Calculated properties

[r2SCAN+rVV10] Fm-3m Pt(111) grown on P-3m1 MgI₂(0001): shortest distance across = 3.06 Å, interface dipole = 1.37 eV
[r2SCAN+rVV10] R-3m Sb(0001) grown on F-43m ZnS(111)B, lattice match 3: shortest distance across = 2.59 Å, interface dipole = -0.555 eV
[r2SCAN+rVV10] P6₃/mmc Nb₄AlC₃(0001) grown on Fm-3m MgS(100): shortest distance across = 2.70 Å, interface dipole = 2.01 eV
[r2SCAN+rVV10] Fm-3m Pt(100) grown on Fm-3m NaI(100): shortest distance across = 2.68 Å, interface dipole = 2.37 eV
[r2SCAN+rVV10] P4/mmm Ba2Nb5O9(001) on Fm-3m SrS(100): shortest distance across = 2.51 Å, interface dipole = -0.00680 eV
[r2SCAN+rVV10] P63/mmc Hf(10-10) on Pna21 MgSiN2(100): shortest distance across = 2.02 Å, interface dipole = 0.405 eV
[r2SCAN+rVV10] Fm-3m Co₂FeAl(111) grown on P4₂/mnm MgSb₂O₆(001): shortest distance across = 1.81 Å, interface dipole = -0.961 eV
[r2SCAN+rVV10] Pm-3m Ti₃AlN(110) grown on Fd-3m Gd₂Sn₂O₇(110): shortest distance across = 1.86 Å, interface dipole = -0.870 eV
[r2SCAN+rVV10] Pm-3m ScPt₃(100) grown on F-43m CuI(100): shortest distance across = 2.55 Å, interface dipole = -0.673 eV
[r2SCAN+rVV10] Fm-3m Au(110) grown on Pm-3m BaZrO₃(100), lattice match 3: shortest distance across = 2.29 Å, interface dipole = 2.99 eV
[r2SCAN+rVV10] Im-3m Li(100) on P-3m1 Mg3Sb2(10-11): shortest distance across = 2.69 Å, interface dipole = -0.00948 eV
[r2SCAN+rVV10] P-6m2 WC(10-10) grown on P4₂/mnm GeO₂(100): shortest distance across = 2.10 Å, interface dipole = -1.85 eV
[r2SCAN+rVV10] P4/mbm Mo₃B₂(110) grown on F-43m ZnS(110): shortest distance across = 1.87 Å, interface dipole = 0.717 eV
[r2SCAN+rVV10] Fm-3m PrH₂(111) grown on I4/mmm Sr₂ZnN₂(110): shortest distance across = 2.09 Å, interface dipole = 0.725 eV
[r2SCAN+rVV10] P4₂/mnm RuO₂(110) grown on P4₂/mnm SnO₂(100): shortest distance across = 2.11 Å, interface dipole = -1.47 eV
[r2SCAN+rVV10] Im-3m Na(100) grown on Fm-3m CaO(100): shortest distance across = 2.43 Å, interface dipole = 1.17 eV